the (100) Pd₃Se₂ surface (Cmcm, #63) (d_slab = 7.1 Å) was studied in r²SCAN+SOC, where its computed E_gap equals 0.00 eV. Within DFT (LDA), the (110) Ba₅Ga₂Bi₅ surface (C2/m, #12) (d_slab = 4.5 Å) is found to have a work function Φ of 2.50 eV. Within DFT-PBEsol, the (010) AgCd₂GaSe₄ surface (Cm, #8) (d_slab = 8.4 Å) is found to have an E_surf of 0.25 J/m². the (100) AlBN₂ surface (P4̄m2, #115) (d_slab = 7.0 Å) was studied in DFT-PBEsol, where its ionisation energy equals 5.58 eV. the (110) AgCu₆ surface (Immm, #71) (d_slab = 4.2 Å) was studied in SG4 (remark: doubtful: it includes the strain energy of another functional's geometry), where its E_surf equals 1.51 J/m². Within DFT (LDA), an arsenic-on-germanium substitution (4-fold site) in Ca₂CuZn₄Ge₃ (C222, #21) (substituted fraction x = 1/9) is found to have an average DOS within approximately ±0.4 eV of the Fermi level of 0.260 states/eV per atom. L12 TbTl₃ was studied in DFT (LDA) (remark: not the ground state), where its net magnetization equals 1.44 μB per atom. the (112̄0) HgZn₂S₂Se surface (P3m1, #156) (d_slab = 4.0 Å) was studied in DFT (LDA), where its electron affinity equals 3.83 eV. Within DFT-r2SCAN, a tungsten-on-indium substitution in thortveitite-type In₂Ge₂O₇ (C2/m, #12) (substituted fraction x = 1/6) (remark: doubtful: differences from other cells or methods may come from unequal k-meshes, smearings or other settings) is found to have a maximum local spin moment of 1.548 μ_B. The (10-10) surface of MnHfSb2 (P-3m1) (3.4 Å film) was studied in DFT-PBEsol, where its ⟨dNN⟩ equals 2.710 Å, its film thickness t from the outermost nuclear positions equals 2.176 Å and its min. internuclear distance equals 2.663 Å. An arsenic-on-magnesium substitution in MgO (substituted fraction x = 1/27) was studied in AM05, where its total magnetic moment per cell equals 1 μ_B and its maximum local spin moment equals 0.436 μ_B. Rh₈LiSn₁₅ (Imm2, #44) was studied in BLYP, where its average DOS within approximately ±0.4 eV of the Fermi level equals 0.427 states/eV per atom.